Simulation summary

r2SCAN on HSE06 geometries run on 4H-SiC [P63mc], Nb on Si's site, 4H polytype, charge -1, spin 1, on the quasi-cubic site of Si, about C3v symmetry, nucleus: Si with 4 C at 1.84 to 1.92 Å, 2.9 Å from the atom with the most spin, mean of 3 alike (remark: the isotropic part lacks core polarization) finished: isotropic ²⁹Si hyperfine coupling a = -26.9 MHz, axial ²⁹Si hyperfine coupling b (A∥ = a + 2b) = -0.60 MHz
RPBE//r2SCAN+rVV10 run on otherwise Cl-covered Ge(001)-2×1, reaction SiHCl3(g) → SiCl3* + H* (dissociative adsorption) at the two atoms of one dimer (bare Ge and bare Ge), 2.56 nm² cell (remark: not checked against measurements) finished: adsorption energy before reaction (negative if bound) = 0.12 eV, reaction energy (from the separated reactants to the product) = -0.20 eV
DFT (r2SCAN) run on amorphous InZnO_x (In/Zn = 2/1), In atom (bonded to 4 O; 3.05 Å from the defect) at an O vacancy holding two H (charge +2; as one H on metal and a hydroxyl; the missing O was bonded to 4 In; nearest metals In at 1.9 Å, In at 2.0 Å, In at 2.4 Å, In at 2.6 Å and In at 3.3 Å) (remark: not checked against measurements; a learned potential made the glass; includes a lasting rearrangement of the glass; without the cell's charged background, about 0.2 eV higher per unit of positive charge; with the core hole its sign may differ) finished: initial-state In 1s binding-energy shift (relative to its element's mean in the defect-free film) = 0.72 eV, initial-state In 1s binding-energy shift (relative to the same atom without the defect) = 0.07 eV
r2SCAN-D4//ωB97X-D3(BJ) run on product-side complex on the gas-phase ligand-exchange pathway from NbH2Cl3 + AlH3 to NbH3Cl2 + AlH2Cl, spin singlet (remark: not checked against measurements) finished: enthalpy at 298 K relative to the separated reactants = -141.6 kJ/mol
DFT (r2SCAN) run on AlN [P63mc], C interstitial at the a+c mixed threading dislocation core, 1/3⟨11-23⟩ dislocation on (1-100), line parallel to [0001], energetically preferred core among those found, defect–defect distance along the line 10.0 Å (remark: this method missed its lab check in Si; may not be converged with the cell's size) finished: binding energy to the dislocation (positive if they attract, charge 0) = 4.69 eV, binding energy to the dislocation (positive if they attract, charge +2) = 5.41 eV, binding energy to the dislocation (positive if they attract, charge +1) = 4.66 eV, binding energy to the dislocation (positive if they attract, charge -1) = 5.45 eV, binding energy to the dislocation (positive if they attract, charge -2) = 6.11 eV
HSE06 on r2SCAN geometries run on amorphous oxide with a metal composition of In:Ga:Zn = 1:1:2, O atom (bonded to 1 In and 3 Zn at 1.96 to 2.27 Å), quenched structure 7, no defects (remark: such values missed their lab check; a learned potential made the glass) finished: quadrupole coupling C_Q of ¹⁷O = -2.05 MHz
PBEsol on rescaled r2SCAN geometries run on an extra B atom in amorphous Ta36Si14N50, in one cell, at the highest saddle of the easiest endless path, with nearby atoms N 1.54, N 1.57, Si 2.08, Ta 2.34, Ta 2.34, Ta 2.79 Å away, without zero-point energy (remark: not checked against measurements; the glass itself settled at a saddle, which makes this unsure; for H in metallic glasses such barriers are mostly above the measured ones; a learned potential made the glass) finished: activation energy of permeation (per atom, from α-rhombohedral B) = 2.36 eV
r2SCAN+rVV10 run on clean GaAs(110), reaction SiH3(NiPr2) → SiH3* + NiPr2* (dissociative adsorption), A = 1.35 nm² per surface cell finished: Si-As distance at the transition state (a bond that the reaction forms) = 2.53 Å, N-Ga distance at the transition state (a bond that the reaction forms) = 2.08 Å, Si-N distance at the transition state (a bond that the reaction breaks) = 2.13 Å, lower bound on the transition state's imaginary frequency = 124 cm-1